Calculated properties

amorphous In-Ga-Zn oxide (In:Ga:Zn = 3:1:1), hydroxyl's O at interstitial H (charge +1) by LAK ΔSCF on r2SCAN geometries (remark: a learned potential made the glass; some sites aren't minima in HSE06; some sites include a lasting rearrangement of the glass) => scatter (1σ) of the core-level O 1s binding-energy shift (over 32 sites) 0.37 eV
amorphous mixed oxide of indium, gallium and zinc in the atomic proportions 1:1:4, hydroxyl's O at interstitial H (charge -1; with two electrons trapped on metals) by LAK ΔSCF on r2SCAN geometries (remark: a learned potential made the glass; most sites may ionize in a larger cell; some sites aren't minima in HSE06; some sites include a lasting rearrangement of the glass; most sites are probably less stable than at charge +1) => scatter (1σ) of the core-level O 1s binding-energy shift (over 26 sites) 0.55 eV